Calculated properties

dissociative electron ionisation of an isolated GeH2FCl molecule into GeHFCl⁺, atomic hydrogen and 2 outgoing electrons by B2GP-PLYP-D3(BJ)//ωB97X-D3(BJ) (remark: not checked against measurements) -> thermodynamic threshold energy at 0 K 11.90 eV
gas-phase dissociative electron attachment e⁻ + PMe2(NCO) → PMe(NCO)⁻ + CH3 by CCSD(T)//ωB97X-D3(BJ) (remark: not checked against measurements) -> thermodynamic threshold energy at 0 K 1.77 eV
the gas-phase dissociative electron attachment e⁻ + GaF2(OH) → GaF(OH) + F⁻ by CCSD(T)//ωB97X-D3(BJ) (remark: not checked against measurements) -> thermodynamic threshold energy at 0 K 2.00 eV
gas-phase dissociative ionization e⁻ + ZnMe(NHtBu) → Zn(NHtBu)⁺ + CH3 + 2 e⁻ by PBE0-D3(BJ)//ωB97X-D3(BJ) (remark: not checked against measurements) -> thermodynamic threshold energy at 0 K 10.47 eV
the gas-phase dissociative ionization e⁻ + TeCl(SMe) → TeCl + SMe⁺ + 2 e⁻ by PBE0-D3(BJ)//ωB97X-D3(BJ) (remark: not checked against measurements) -> thermodynamic threshold energy at 0 K 11.36 eV
gas-phase dissociative electron attachment e⁻ + AlMe2(OAc) → AlMe2 + OAc⁻ by PBE0-D3(BJ)//ωB97X-D3(BJ) (remark: not checked against measurements) -> thermodynamic threshold energy at 0 K 2.70 eV
gas-phase dissociative ionization e⁻ + AlMe2(OSiH3) → AlMe2⁺ + SiH3O + 2 e⁻ by CCSD(T)//ωB97X-D3(BJ) (remark: not checked against measurements) -> thermodynamic threshold energy at 0 K 12.18 eV
gas-phase DI process e⁻ + ScCl2(NCO) → 2e⁻ + ScCl2⁺ + NCO by CCSD(T)//ωB97X-D3(BJ) (remark: not checked against measurements) -> thermodynamic threshold energy at 0 K 12.53 eV